DFT results

| compound | space group | system | method | result | measured |
|---|---|---|---|---|---|
| Na6Ni3MnSb2O12 | P2 | - | r²SCAN+U | effective mass of holes at 15° to the bc-plane normal 9.8 m₀; hole mass along the b-axis 9.8 m₀; hole effective mass mh* at 15° from [001] 16 m₀ | - |
| La4BiTe3 | R-3m | - | r²SCAN+rVV10 | resistivity × MFP, worst axis 25.5 ×10⁻¹⁶ Ω m² | - |
| BiAlO3 | P4mm | - | r²SCAN | electron occupation of the 6s subshell per bismuth atom 1.8; VBM-referenced center of mass of the occupied Bi 6s partial DOS -8.72 eV; electron occupation of the 6p subshell per bismuth atom 1.3; VBM-referenced center of mass of the occupied Bi 6p partial DOS -4.09 eV; electron occupation of the 3p subshell per aluminum atom 0.7; VBM-referenced center of mass of the occupied Al 3p partial DOS -4.76 eV | - |
| Pd3Cd2In2 | R-3m | - | r²SCAN | interband ε2 at 0.5 eV 61; interband ε2 at 0.75 eV 56; interband ε2 at 1 eV 49; interband ε2 at 1.25 eV 29; interband ε2 at 1.5 eV 16; interband ε2 at 2 eV 5.5 | - |
| AgTeSe2 | I4/mmm | - | r²SCAN | abs. cross section per particle volume (small sphere in water, 400–700 nm) 41 μm²/μm³; abs. cross section per particle volume (small sphere in water, 700–1350 nm) 1.1 μm²/μm³ | - |
| Mg3In4Sn4 | C2/m | - | r²SCAN | average QTAIM charge of Mg 1.46 e; average QTAIM charge of In -0.21 e; average QTAIM charge of Sn -0.89 e | - |
| Cs3NpPu3Te8 | R-3m | - | r²SCAN+rVV10 | volume 42.6 Å³ per atom | - |
| Fe5Ga2Si | I4/mmm | - | r²SCAN | electron occupation of the 3p subshell per silicon atom 3.2; Si 3p-band center vs. EF (occupied states) -4.64 eV | - |
| B20 chromium monosilicide | - | - | r²SCAN | shear modulus of elasticity 113 GPa; Young modulus 274 GPa; Poisson's ratio ν 0.21; density ρ 5.39 g/cm^3; bulk modulus under hydrostatic loading 160 GPa; universal anisotropy index A^U 0.03 | Young's modulus = 269.78 GPa, density = 5.43 g/cm³ (pycnometry) |
| ScTi2GaC | P4/mmm | - | r²SCAN | single-crystal elastic constant C11 329 GPa; single-crystal elastic constant C12 70.7 GPa; single-crystal elastic constant C13 43.0 GPa; single-crystal elastic constant C33 304 GPa; single-crystal elastic constant C44 87.3 GPa; single-crystal elastic constant C66 99.5 GPa | - |
| Eu2Cu(SO4)2(OH)4 | P2_1/c | europium-151 Mössbauer spectra | r²SCAN | chemical isomer shift of europium with respect to EuF3 -1.1 mm/s | - |
| GdOsIrSi2 | I-4m2 | gadolinium-155 Mössbauer spectra | r²SCAN | Gd isomer shift relative to the SmPd3 source 0.51 mm/s; signed quadrupole coupling constant (QCC) of Gd -6.13 mm/s; electric field gradient Vzz at Gd -13.9 ×10²¹ V/m²; gadolinium electric field gradient (EFG) asymmetry parameter 0.00 | - |